First-principles data

rhombohedral ordered Ga0.5Al0.5As0.75Sb0.25 [R3m], using the Ga2Al2P3Sb cell parameters
functional: r2SCAN
mean distance to the nearest neighbour: 2.414 Å
mean distance from the As site to its 4 nearest neighbours: 2.414 Å

FePbGe [Ima2], on the lattice of FeSnPb
functional: PBEsol
mean distance to the nearest neighbour: 2.721 Å
mean distance from the Ge site to its 15 nearest neighbours: 3.217 Å

inverse Heusler Fe2CoGe, uniaxial strain ∥ [001]: +2%, transverse dimensions constant
functional: PBEsol
mean distance to the nearest neighbour: 2.455 Å
shortest distance from Co to its first shell of neighbours: 2.455 Å
longest distance from Co to its first shell of neighbours: 2.455 Å

monoclinic PtCu2Al4 [C2/m], using the CoCu2Al4 cell parameters
functional: r2SCAN
mean distance to the nearest neighbour: 2.543 Å
mean distance from the Pt site to its 12 nearest neighbours: 2.688 Å

tetragonal Nb8Ta [I4/mmm], using the V8Ta cell parameters
functional: r2SCAN
mean distance to the nearest neighbour: 2.613 Å
mean distance from the Nb site to its 14 nearest neighbours: 2.796 Å

tetragonal ordered Ni3In0.5Al0.25Ga0.25 [I4/mmm], -2.4% (001) biaxial strain, out-of-plane dimension fixed
functional: PBEsol
mean distance to the nearest neighbour: 2.457 Å
shortest distance from Ga to its first shell of neighbours: 2.444 Å
longest distance from Ga to its first shell of neighbours: 2.499 Å

BaMnNiP2 [I-4m2], +4.5% shear strain between [001] and [100]
functional: r2SCAN
mean distance to the nearest neighbour: 2.421 Å
shortest distance from Ba to its first shell of neighbours: 3.263 Å
longest distance from Ba to its first shell of neighbours: 3.772 Å

WZ gallium(III) arsenide, +3% (11-20) biaxial strain, out-of-plane dimension fixed
functional: HSE06
mean distance to the nearest neighbour: 2.491 Å
shortest distance from Ga to its first shell of neighbours: 2.491 Å
longest distance from Ga to its first shell of neighbours: 2.533 Å

monoclinic Co2Cu3Pt3 [Pm], using the Co2Cu3Ni3 cell parameters
functional: PBEsol
mean distance to the nearest neighbour: 2.391 Å
mean distance from the Pt site to its 12 nearest neighbours: 2.496 Å

hexagonal tungsten telluride [P6_3mc], using the PtTe2 cell parameters
functional: r2SCAN+rVV10
mean distance to the nearest neighbour: 2.770 Å
mean distance from the W site to its 6 nearest neighbours: 2.772 Å

wurtzite indium(III) nitride [P6_3mc], sheared by +4.5% between the [11-20] and [1-100] axes
functional: r2SCAN
mean distance to the nearest neighbour: 2.158 Å
shortest distance from N to its first shell of neighbours: 2.158 Å
longest distance from N to its first shell of neighbours: 2.171 Å

monoclinic ordered SrZr0.5Ti0.5O3 [P2_1/c], using the Sr2ZrSnO6 cell parameters
functional: r2SCAN
mean distance to the nearest neighbour: 2.138 Å
mean distance from the Ti site to its 6 nearest neighbours: 2.001 Å

orthorhombic TiNbW2Al12 [Pmmm], uniaxial strain ∥ [100]: +1.5%, transverse dimensions constant
functional: r2SCAN
mean distance to the nearest neighbour: 2.706 Å
shortest distance from Al to its first shell of neighbours: 2.692 Å
longest distance from Al to its first shell of neighbours: 2.871 Å

monoclinic CH3Br [P2_1/c], using the CH3Cl cell parameters
functional: rVV10
mean distance to the nearest neighbour: 1.266 Å
mean distance from the Br site to its first shell of neighbours: 1.973 Å

orthorhombic PdSiSe [Pca2_1], using the PdSiS cell parameters
functional: r2SCAN
mean distance to the nearest neighbour: 2.326 Å
mean distance from the Se site to its 4 nearest neighbours: 2.469 Å

6R-tantalum(IV) sulfide, sheared by +3.6% between the [11-20] and [0001] axes
functional: r2SCAN+D3(BJ)
mean distance to the nearest neighbour: 2.462 Å
shortest distance from Ta to its first shell of neighbours: 2.457 Å
longest distance from Ta to its first shell of neighbours: 2.475 Å

WTi2Al3 [Amm2], on the lattice of WTi2Si3
functional: r2SCAN
mean distance to the nearest neighbour: 2.622 Å
mean distance from the Al site to its first shell of neighbours: 2.722 Å

tetragonal Sr2MoO4 [I4/mmm], using the Sr2VO4 cell parameters
functional: r2SCAN
mean distance to the nearest neighbour: 2.089 Å
mean distance from the Mo site to its 6 nearest neighbours: 1.965 Å

orthorhombic AuCuS [Cmcm], using the AgCuS cell parameters
functional: r2SCAN
mean distance to the nearest neighbour: 2.294 Å
mean distance from the Au site to its 2 nearest neighbours: 2.356 Å

rhombohedral Pb2ZnSnS4 [R-3m], using the Pb2CdSnS4 cell parameters
functional: HSE06
mean distance to the nearest neighbour: 2.860 Å
mean distance from the Zn site to its 6 nearest neighbours: 2.711 Å

BaCoSn3 [I4mm], +3.6% shear strain between [110] and [001]
functional: r2SCAN
mean distance to the nearest neighbour: 2.715 Å
shortest distance from Ba to its first shell of neighbours: 3.462 Å
longest distance from Ba to its first shell of neighbours: 3.922 Å

Co2FeSi [Fm-3m], +3% uniaxial strain along [111], other dimensions held
functional: PBEsol
mean distance to the nearest neighbour: 2.408 Å
shortest distance from Fe to its first shell of neighbours: 2.411 Å
longest distance from Fe to its first shell of neighbours: 2.466 Å

orthorhombic Pb2CdSnTe4 [Cccm], uniaxial strain ∥ [100]: +1.6%, transverse dimensions constant
functional: r2SCAN
mean distance to the nearest neighbour: 3.149 Å
shortest distance from Sn to its first shell of neighbours: 3.151 Å
longest distance from Sn to its first shell of neighbours: 3.216 Å

tetragonal ordered CuS0.25Te0.75 [P4mm], using the Fe4STe3 cell parameters
functional: r2SCAN+rVV10
mean distance to the nearest neighbour: 2.474 Å
mean distance from the Cu site to its first shell of neighbours: 2.525 Å